r2SCAN+rVV10+SOC run on ZrVSe2Te2 (P2/m) finished: magnetic moment = 0.22 μB per atom
r2SCAN+D3(BJ) run on Ge4S7Te (Pm), on the lattice of Hf4S7Te finished: lowest optical phonon at the zone centre (negative if imaginary) = 20.38 cm⁻¹
PET-MAD-S 1.6 (machine-learned potential) run on AlTa₂TiC₂ (P6₃/mmc, #194) finished: volume = 12.9 Å³ per atom
GGA-PBEsol run on LiGaS₂ (lithium thiogallate) (I4̄2d, #122) finished: hole mass (harmonic mean over directions) = 0.581 m_e, shear modulus (Hill average) = 21.60 GPa, Young's modulus (Hill average) = 56.17 GPa, elastic constant C11 = 66.20 GPa, elastic constant C12 = 30.59 GPa
DFT-LDA run on Ni₂YbSi₂ (I4/mmm, #139) finished: density of states within about 0.2 eV of the Fermi level = 0.577 states/eV per atom
HSE run on Cu₂GeSe₂Te (Imm2, #44) finished: formation energy = -0.31 eV per atom
GGA-PBEsol run on ZrLi₂KCsTe₄ (P2, #3) finished: lowest optical phonon at the zone centre (negative if imaginary) = 27.40 cm⁻¹, mean electronic relative permittivity = 5.123, long-wavelength refractive index (mean over directions) = 2.263
r²SCAN run on Al₄P₂AsSb (Amm2, #38), (001) plane strained biaxially by +0.75% finished: lowest optical phonon at the zone centre (negative if imaginary) = 66.35 cm⁻¹, mean lattice thermal conductivity at 300 K = 40.95 W/(m K), mean lattice thermal conductivity at 300 K with a single isotope of each element = 41.73 W/(m K)
rev-vdW-DF2 run on Ga5PAs4 (I-4m2) (remark: doubtful: the gap is so narrow that the bands may be inverted) finished: electron effective mass = 0.02 electron masses
HSE run on Ni₂Ta (Cmmm, #65), at the lattice parameters of TaRh₂ finished: calculated band gap = 0.00 eV
PET-MAD-S 1.6 (machine-learned potential) run on SnPdF₆ (R3̄, #148), (0001) plane strained biaxially by +0.75% finished: volume = 14.3 Å³ per atom
TPSS run on Ni2P (Fm-3m) finished: density of states within about 0.2 eV of the Fermi level = 0.814 states/eV per atom, mean Fermi velocity = 4.492 10⁵ m/s
HSE run on PtPd₃Ti₄Ge₄ (P4̄3m, #215) finished: calculated band gap = 0.96 eV
revTPSS run on TiSrSb (I4/mmm, #139), at the lattice parameters of SrScSb finished: density of states within about 0.2 eV of the Fermi level = 0.755 states/eV per atom, spin polarisation near the Fermi level = 61.92 %, largest spin moment on one atom = 1.365 μB
r²SCAN run on BaSr2Zn (I4/mmm) finished: density of states within about 0.2 eV of the Fermi level = 0.956 states/eV per atom
PET-OMAD-S (machine-learned potential) run on Ba2Rh (P-3m1) finished: lowest optical phonon at the zone centre (negative if imaginary) = 55.98 cm⁻¹